Within DFT-r2SCAN, Ag4AuSnBiSb in I212121 (remark: doubtful: the cell and its end members may not have kept one structure) is found to have an energy of mixing from Ag4AuSnSb2 and Ag4AuSnBi2 in the P-4m2 structure of 0.880 meV/atom.